Calculated properties

TaPI (P3m1) by r²SCAN+rVV10 (remark: doubtful: it includes the strain energy of another functional's geometry) → configurational energy relative to the ordered P-6m2 structure containing 30% unlike pairs -178.2 meV atom⁻¹
VSeTe (P-6m2), P-6m2 order with 5% unlike pairs by PET-OMat-S (machine-learned potential) (remark: doubtful: it includes the strain energy of another functional's geometry) → configurational energy relative to the ordered P-6m2 structure containing 30% unlike pairs -7.655 meV atom⁻¹
WSSe (P-6m2), P-6m2 order with 35% unlike pairs by PET-OMAD-S+D3(BJ) (machine-learned potential) → configurational energy relative to the ordered P-6m2 structure containing 30% unlike pairs -3.532 meV atom⁻¹
ScTaSbP (P-6m2), P-6m2 order with 5% unlike pairs by DFT-PBE (remark: doubtful: it includes the strain energy of another functional's geometry) → configurational energy relative to the ordered P-6m2 structure containing 30% unlike pairs 7.455 meV atom⁻¹
NbSSe (P-3m1), P-3m1 order with 10% unlike pairs by DFT (LDA) (remark: doubtful: it includes the strain energy of another functional's geometry) → configurational energy relative to the ordered P-6m2 structure containing 30% unlike pairs -7.559 meV atom⁻¹
MoSSe (P-3m1), P-3m1 order with 25% unlike pairs by GFN1-xTB (tight binding) (remark: doubtful: it relaxed to a cell whose proportions differ from the given one's by over 8%) → configurational energy relative to the ordered P-6m2 structure containing 30% unlike pairs 19.99 meV atom⁻¹